Calculated properties

At the HSE06 on r²SCAN geometries level, a Ga atom (bonded to 6 O; to 5 O without the defect; 3.97 Å from the defect) at interstitial H (charge -1; as a hydroxyl; nearest metals Ga at 2.4 Å, Ga at 2.5 Å, Ga at 2.5 Å, Ga at 2.6 Å and Zn at 2.6 Å) in amorphous Ga-Zn mixed oxide with a molar Ga-to-Zn ratio of 5:1 (remark: such values missed their lab check; a learned potential made the glass; metals trap two of the electrons; includes a lasting rearrangement of the glass) shows a ⁷¹Ga C_Q of -17.1 MHz.
At the LAK on r²SCAN geometries level, a Ga atom (with a share of the trapped electrons; neighbours O at 1.91, 1.95 and 2.05 Å; nearest metal Zn at 2.39 Å; 2.9 Å from the defect) at interstitial H (charge -1; as a hydroxyl; nearest metals Ga at 2.4 Å, Ga at 2.6 Å, Ga at 2.9 Å, Zn at 3.0 Å and Ga at 3.1 Å) in amorphous Ga-Zn mixed oxide with a molar Ga-to-Zn ratio of 2:1 (remark: such values missed their lab check; a learned potential made the glass; metals trap two of the electrons) shows a ⁷¹Ga C_Q of -29.8 MHz and an electric field gradient asymmetry parameter of 0.71.
At the DFT-r2SCAN level, a Ga atom (bonded to 4 O at 1.80 to 1.85 Å) in amorphous In-Ga mixed oxide with a molar In-to-Ga ratio of 1:5 (defect-free, quenched sample 4) (remark: such values missed their lab check; a learned potential made the glass) shows a ⁷¹Ga C_Q of 5.2 MHz and an electric field gradient asymmetry parameter of 0.76.